Task: estimate the HSE06 hybrid DFT result for Ag1 Cd2 Cu3 Ge2 Te8 (No. 5) (remark: doubtful: it includes the strain energy of another functional's geometry).
Answer: energy of mixing from Cu2CdGeTe4 and Ag2CdGeTe4 in the I-42m structure 2.962 meV/atom

Q: What does r2SCAN meta-GGA give for CuAgCdGeTe4 (C2)?
A: The energy of mixing from Cu2CdGeTe4 and Ag2CdGeTe4 in the I-42m structure is -0.330 meV/atom.